a-InGaZnO (In:Ga:Zn = 1:4:1), Ga atom (bonded to 4 O; 2.64 Å from the defect) at interstitial H (charge -1; as H on metal; nearest metals Ga at 1.7 Å, Ga at 1.8 Å, Ga at 2.6 Å, Zn at 2.7 Å and In at 3.1 Å)
functional: r²SCAN
remark: not checked against measurements; a learned potential made the glass; usually not the lowest form at this charge; without the cell's charged background, about 0.2 eV higher per unit of positive charge; with the core hole its sign may differ
initial-state Ga 1s core-level shift (CLS) from the mean Ga binding energy in the defect-free film: 0.20 eV
initial-state Ga 1s core-level binding energy shift relative to the same atom in the defect-free structure: -0.08 eV

amorphous Ga-Zn-O with Ga:Zn = 2:1, Ga atom (bonded to 4 O; 3.49 Å from the defect) at an O vacancy holding one H (charge +1; as H on metal; the missing O was bonded to 3 Ga; nearest metals Ga at 1.8 Å, Ga at 1.9 Å, Ga at 2.8 Å, Ga at 3.5 Å and Ga at 3.7 Å)
functional: r²SCAN
remark: not checked against measurements; a learned potential made the glass; includes a lasting rearrangement of the glass; without the cell's charged background, about 0.2 eV higher per unit of positive charge; with the core hole its sign may differ
initial-state Ga 1s core-level shift (CLS) from the mean Ga binding energy in the defect-free film: 0.19 eV
initial-state Ga 1s core-level binding energy shift relative to the same atom in the defect-free structure: -0.18 eV

amorphous In-Ga-O with In:Ga = 1:5, Ga atom (bonded to 4 O; 2.89 Å from the defect) at an O vacancy holding one H (charge -1; as H on metal; the missing O was bonded to 1 In and 2 Ga; nearest metals Ga at 1.6 Å, In at 1.7 Å, Ga at 2.2 Å, Ga at 3.3 Å and In at 3.4 Å)
functional: r²SCAN
remark: not checked against measurements; a learned potential made the glass; metals trap two of the electrons, and in HSE06 such forms are almost never as stable as charge +1; includes a lasting rearrangement of the glass; without the cell's charged background, about 0.2 eV higher per unit of positive charge; with the core hole its sign may differ
initial-state Ga 1s core-level shift (CLS) from the mean Ga binding energy in the defect-free film: 0.14 eV
initial-state Ga 1s core-level binding energy shift relative to the same atom in the defect-free structure: 0.01 eV

amorphous Ga-Zn-O with Ga:Zn = 5:1, Ga atom (bonded to 5 O; 3.15 Å from the defect) at interstitial H (charge -1; as H on metal; nearest metals Ga at 1.6 Å, Ga at 1.7 Å, Ga at 2.8 Å, Ga at 3.0 Å and Ga at 3.1 Å)
functional: r²SCAN
remark: not checked against measurements; a learned potential made the glass; usually not the lowest form at this charge; without the cell's charged background, about 0.2 eV higher per unit of positive charge; with the core hole its sign may differ
initial-state Ga 1s core-level shift (CLS) from the mean Ga binding energy in the defect-free film: 0.00 eV
initial-state Ga 1s core-level binding energy shift relative to the same atom in the defect-free structure: -0.07 eV